First-principles data

Formula  Space group  System  Method  Remark  Result
YNi2Zn3  P6/mmm  -  r2SCAN+SOC  -  density of states within about 0.4 eV of the Fermi energy 0.568 states/eV per atom
In3Au2Sb3P2  C2/m  -  r2SCAN  -  density of states within about 0.4 eV of the Fermi energy 0.448 states/eV per atom
Zr2V2Cu3AgGa8  Fmm2  -  r2SCAN+D3(BJ)-ATM  doubtful: the cells may be in different spin or electronic states, so their differences needn't come from the stated change  density of states within about 0.4 eV of the Fermi energy 0.544 states/eV per atom
Ba2YPdO6  Fm-3m  neutral Pd vacancy defect (VPd), 40-atom host supercell  vdW-DF-cx  -  density of states within about 0.4 eV of the Fermi energy 0.965 states/eV per atom
Co4AgSe8  I-4m2  neutral Se vacancy (3-fold site), 26-atom cell  PBEsol  -  density of states within about 0.4 eV of the Fermi energy 0.644 states/eV per atom
antiperovskite Sc3InN  Pm-3m  -  MS-B86bl  -  density of states within about 0.4 eV of the Fermi energy 0.465 states/eV per atom
Ta  Im-3m  Pd substituting for Ta, 1 in 32  HSE06  doubtful  density of states within about 0.4 eV of the Fermi energy 0.979 states/eV per atom
Mn3PtNi4  Cmmm  Zn at the Pt position (ZnPt), 1-in-4 replacement  r2SCAN+rVV10  -  density of states within about 0.4 eV of the Fermi energy 0.581 states/eV per atom; degree of spin polarisation around EF -27.70 %; M_tot per cell 55.86 Bohr magnetons; max. atomic spin moment ms 3.793 Bohr magnetons
SrAu3Ga4  P4/mmm  -  r2SCAN  -  density of states within about 0.4 eV of the Fermi energy 0.345 states/eV per atom
LaIrPdGa2  P4/nmm  -  optB88-vdW  -  density of states within about 0.4 eV of the Fermi energy 0.714 states/eV per atom
Mg2In9Ga  P4/mmm  -  PBEsol  -  density of states within about 0.4 eV of the Fermi energy 0.421 states/eV per atom
Pt2Si  P31m  Pb at the Si position (PbSi) (9-fold site), 1-in-9 replacement  LDA  -  density of states within about 0.4 eV of the Fermi energy 0.190 states/eV per atom
Nb4VC5  C2/m  -  PBEsol  -  density of states within about 0.4 eV of the Fermi energy 0.418 states/eV per atom
La2PdGe2  C2/m  neutral antisite Ge on the Pd sublattice (GePd), 30-atom host supercell  rev-vdW-DF2  -  density of states within about 0.4 eV of the Fermi energy 0.616 states/eV per atom
GaB3N2P2  Cm  In at the Ga position (InGa) (3-fold site), 1-in-4 replacement  rVV10  -  density of states within about 0.4 eV of the Fermi energy 0.112 states/eV per atom
Ca2RuNiGe2  P-4m2  -  r2SCAN+rVV10  -  density of states within about 0.4 eV of the Fermi energy 0.586 states/eV per atom
Zr2Ti2Se5Te3  P1  neutral Ti vacancy defect (VTi), 36-atom host supercell  LDA  -  density of states within about 0.4 eV of the Fermi energy 0.377 states/eV per atom
HfV8W3  P3m1  -  r2SCAN  -  density of states within about 0.4 eV of the Fermi energy 0.648 states/eV per atom
HfVMn4  F-43m  neutral antisite Hf on the vanadium sublattice (Hf_V), 24-atom host supercell  r2SCAN  doubtful  density of states within about 0.4 eV of the Fermi energy 0.805 states/eV per atom; degree of spin polarisation around EF 33.52 %; M_tot per cell 21.13 Bohr magnetons; max. atomic spin moment ms 2.337 Bohr magnetons
IrRh4  R-3m  -  optPBE-vdW  -  density of states within about 0.4 eV of the Fermi energy 1.299 states/eV per atom
B2 PdAl  Pm-3m  Sn substituting for Pd, 12.5% Sn  OFR2  -  density of states within about 0.4 eV of the Fermi energy 0.241 states/eV per atom
La2Rh3ZnP4  P-4m2  Mg at the Zn position (MgZn), 1-in-4 replacement  HSE06  -  density of states within about 0.4 eV of the Fermi energy 0.271 states/eV per atom
L12 Pt3In  Pm-3m  V substituting for In, 1 in 8  HSE06  -  density of states within about 0.4 eV of the Fermi energy 0.491 states/eV per atom
HfFe5  F-43m  Ni substituting for Fe (16-fold site), 1 in 20  HSE06  -  density of states within about 0.4 eV of the Fermi energy 0.371 states/eV per atom; degree of spin polarisation around EF -9.48 %; M_tot per cell 49.96 Bohr magnetons; max. atomic spin moment ms 3.253 Bohr magnetons